First-principles data

LaScW$_2$C$_3$ [Cm, no. 8] by DFT-r2SCAN -> quadrupole coupling size (Sc) 8.65 MHz, highest NQR line (Sc) 1.85 MHz
TiBiSb [Ima2, no. 46] by DFT-r2SCAN -> quadrupole coupling size (Bi) 532 MHz, highest NQR line (Bi) 88.2 MHz, field gradient Vzz (Sb) -18.6 ×10²¹ V/m², field gradient's asymmetry (Sb) 0.52, quadrupole coupling size (Sb) 244 MHz, highest NQR line (Sb) 69.8 MHz
LaCrZr$_2$N$_4$ [Cmcm, no. 63] by DFT-r2SCAN -> quadrupole coupling size (Cr) 7.64 MHz, highest NQR line (Cr) 4.32 MHz, field gradient Vzz (Zr) -3.53 ×10²¹ V/m², field gradient's asymmetry (Zr) 0.56, quadrupole coupling size (Zr) 15.0 MHz, highest NQR line (Zr) 4.27 MHz
ordered Rb$_{0.5}$Li$_{0.5}$GaCl$_4$ [R-3, no. 148] by r²SCAN+rVV10 -> quadrupole coupling size (Li) 0.0089 MHz, highest NQR line (Li) 0.0044 MHz, field gradient Vzz (Ga) 0.151 ×10²¹ V/m², field gradient's asymmetry (Ga) 0.00, quadrupole coupling size (Ga) 0.626 MHz, highest NQR line (Ga) 0.313 MHz
Sc$_2$Pt$_3$Cu$_2$ [C2/m, no. 12] by DFT-r2SCAN -> quadrupole coupling size (Cu) 16.0 MHz, highest NQR line (Cu) 9.15 MHz
SrNi$_2$Al [P6$_3$/mmc, no. 194] by DFT-r2SCAN -> quadrupole coupling size (Ni) 14.4 MHz, highest NQR line (Ni) 7.22 MHz, field gradient Vzz (Al) 4.38 ×10²¹ V/m², field gradient's asymmetry (Al) 0.00, quadrupole coupling size (Al) 15.5 MHz, highest NQR line (Al) 4.65 MHz
La$_6$RuRhIn$_2$ [R-3, no. 148] by DFT-r2SCAN -> quadrupole coupling size (In) 45.5 MHz, highest NQR line (In) 7.59 MHz
Ca$_2$Pd$_4$AlSn$_3$ [P-4m2, no. 115] by DFT-r2SCAN -> quadrupole coupling size (Al) 3.08 MHz, highest NQR line (Al) 0.925 MHz
Rb$_2$LiMnCl$_5$ [Cmc2$_1$, no. 36] by r²SCAN+U+rVV10 -> quadrupole coupling size (Mn) 14.8 MHz, highest NQR line (Mn) 4.17 MHz
herbertsmithite (Cu$_3$Zn(OH)$_6$Cl$_2$) by r²SCAN+U -> quadrupole coupling size (Zn) 9.86 MHz, highest NQR line (Zn) 2.96 MHz, field gradient Vzz (O) 8.26 ×10²¹ V/m², field gradient's asymmetry (O) 0.68, quadrupole coupling size (O) 5.11 MHz, highest NQR line (O) 1.42 MHz
LaOs$_2$Al$_2$B [P4/mmm, no. 123] by DFT-r2SCAN -> quadrupole coupling size (Al) 1.74 MHz, highest NQR line (Al) 0.522 MHz, field gradient Vzz (B) 1.94 ×10²¹ V/m², field gradient's asymmetry (B) 0.00, quadrupole coupling size (B) 1.91 MHz, highest NQR line (B) 0.953 MHz
CaCuMnSe3 [P21/m] by DFT-r2SCAN -> quadrupole coupling size (Cu) 7.15 MHz, highest NQR line (Cu) 3.97 MHz, field gradient Vzz (Mn) 0.61 ×10²¹ V/m², field gradient's asymmetry (Mn) 0.09, quadrupole coupling size (Mn) 4.87 MHz, highest NQR line (Mn) 1.46 MHz
Sr4SbAsO [I4mm] by r²SCAN+rVV10 -> quadrupole coupling size (As) 25.2 MHz, highest NQR line (As) 12.6 MHz, field gradient Vzz (O) 2.99 ×10²¹ V/m², field gradient's asymmetry (O) 0.00, quadrupole coupling size (O) 1.85 MHz, highest NQR line (O) 0.555 MHz
NaSb$_3$F$_{10}$ [P6$_3$, no. 173] by DFT-r2SCAN -> quadrupole coupling size (Sb) 474 MHz, highest NQR line (Sb) 142 MHz
La$_8$CoCu$_2$ [C2/m, no. 12] by DFT-r2SCAN -> quadrupole coupling size (Cu) 18.2 MHz, highest NQR line (Cu) 9.62 MHz
Ti$_2$MnRh$_9$ [P4/mmm, no. 123] by DFT-r2SCAN -> quadrupole coupling size (Mn) 6.02 MHz, highest NQR line (Mn) 1.65 MHz
Mg2Ni3As [P63/mmc] by DFT-r2SCAN -> quadrupole coupling size (Ni) 11.7 MHz, highest NQR line (Ni) 6.39 MHz, field gradient Vzz (As) -5.88 ×10²¹ V/m², field gradient's asymmetry (As) 0.00, quadrupole coupling size (As) 44.2 MHz, highest NQR line (As) 22.1 MHz
Ca$_2$MgAu$_6$ [P-3m1, no. 164] by DFT-r2SCAN -> quadrupole coupling size (Mg) 6.96 MHz, highest NQR line (Mg) 2.09 MHz
TiNi$_9$Ge$_2$ [P4/mmm, no. 123] by DFT-r2SCAN -> quadrupole coupling size (Ge) 2.29 MHz, highest NQR line (Ge) 0.382 MHz
CrAu8Al2 [C2/m] by DFT-r2SCAN -> quadrupole coupling size (Al) 4.55 MHz, highest NQR line (Al) 1.34 MHz
Nb$_2$Ni$_2$In [P4$_2$/mnm, no. 136] by DFT-r2SCAN -> quadrupole coupling size (In) 200 MHz, highest NQR line (In) 33.3 MHz
LaMg$_2$Pd$_2$ [I4/mmm, no. 139] by DFT-r2SCAN -> quadrupole coupling size (Mg) 0.697 MHz, highest NQR line (Mg) 0.209 MHz, field gradient Vzz (Pd) -7.86 ×10²¹ V/m², field gradient's asymmetry (Pd) 0.00, quadrupole coupling size (Pd) 125 MHz, highest NQR line (Pd) 37.6 MHz
MgNb$_2$Pt$_9$ [P4/mmm, no. 123] by DFT-r2SCAN -> quadrupole coupling size (Nb) 4.65 MHz, highest NQR line (Nb) 0.776 MHz
K2NaTiF6 [Immm] by r²SCAN+U -> quadrupole coupling size (Na) 0.190 MHz, highest NQR line (Na) 0.096 MHz, field gradient Vzz (Ti) 8.91 ×10²¹ V/m², field gradient's asymmetry (Ti) 0.17, quadrupole coupling size (Ti) 53.2 MHz, highest NQR line (Ti) 11.4 MHz
Ba$_2$Au$_7$Sb [P-4m2, no. 115] by DFT-r2SCAN -> quadrupole coupling size (Sb) 301 MHz, highest NQR line (Sb) 90.2 MHz
Hf$_3$Ti$_4$TaN$_8$ [R-3m, no. 166] by DFT-r2SCAN -> quadrupole coupling size (Ta) 51.7 MHz, highest NQR line (Ta) 11.1 MHz
La$_4$Zn$_2$O [I4/mmm, no. 139] by DFT-r2SCAN -> quadrupole coupling size (O) 1.80 MHz, highest NQR line (O) 0.539 MHz
KNiUS$_4$ [P2$_1$/m, no. 11] by DFT-r2SCAN -> quadrupole coupling size (Ni) 24.7 MHz, highest NQR line (Ni) 12.7 MHz
C$_{15}$H$_9$BrN$_2$O [P-1, no. 2] by r²SCAN+rVV10 -> quadrupole coupling size (Br) 543 MHz, highest NQR line (Br) 272 MHz
Ba$_2$HfSe$_3$S [Immm, no. 71] by r²SCAN+rVV10 -> quadrupole coupling size (Hf) 645 MHz, highest NQR line (Hf) 135 MHz, field gradient Vzz (S) -1.10 ×10²¹ V/m², field gradient's asymmetry (S) 0.25, quadrupole coupling size (S) 1.84 MHz, highest NQR line (S) 0.931 MHz
La$_8$Ga$_2$Al [Immm, no. 71] by DFT-r2SCAN -> quadrupole coupling size (Al) 5.35 MHz, highest NQR line (Al) 1.59 MHz
rhombohedral PtCaH6 [R-3m] by DFT-r2SCAN -> quadrupole coupling size (H) 0.090 MHz, highest NQR line (H) 0.072 MHz